First-principles data

When CsCu₂PtCl₈ [R3̄, no. 148] is calculated with r2SCAN+rVV10, the DOS at E_F with SOC is 0.52 per eV per atom.
When Y2CoB6 [Pbam] is calculated with r²SCAN, the ⟨q_Bader⟩(Y) is 1.74 e, the ⟨q_Bader⟩(Co) is 0.25 e and the ⟨q_Bader⟩(B) is -0.62 e.
When AgCuI2 [Pmn21] is calculated with r2SCAN+rVV10, the ΔE(VB1–VB2) is 0.00 eV.
When Ta2Ni3B2 [Cmmm] is calculated with r²SCAN, the maximum ρλ over the transport axes is 44.4 ×10⁻¹⁶ Ω m².
When ZrTiSbAs [P63mc] is calculated with r²SCAN, the lightness (L*) is 75, the redness (a*) is -1, the CIELAB b* is 1 and the CIE 1976 a,b chroma is 2.
When K₂Tl₃AgBr₆ [C2/m, no. 12] is calculated with r2SCAN + spin-orbit coupling, the spin-orbit-induced spin splitting in the valence band is 0.00 meV, the valence-band linear Rashba/Dresselhaus spin-splitting coefficient is 0.00 eV Å, the spin-orbit-induced spin splitting in the conduction band is 0.00 meV and the spin-splitting strength α in the conduction band is 0.00 eV Å.
When europium orthotantalate [C2/c, no. 15] is calculated with r²SCAN, the electron DOS effective mass is 6.8 m_e, the effective density of states in the conduction band at 300 K is 4.4e+20 cm^-3, the gap to the next-higher conduction band in the same spin channel is 0.00 eV, the E_CBM(opposite spin) − E_CBM is 3.59 eV, the valence-band hole effective mass is 3.2 m_e and the valence band DOS mass is 2.1 m_e.
When BaCeAgSe₃ [Cmcm, no. 63] is calculated with r2SCAN+rVV10, the ⟨q_Bader⟩(Ag) is 0.13 e, the ⟨q_Bader⟩(Ba) is 1.47 e, the ⟨q_Bader⟩(Ce) is 1.79 e and the ⟨q_Bader⟩(Se) is -1.13 e.